First-principles data

LuOCl (space group P4/nmm, No. 129) by HSE06@PBE -> calculated bandgap energy 6.73 eV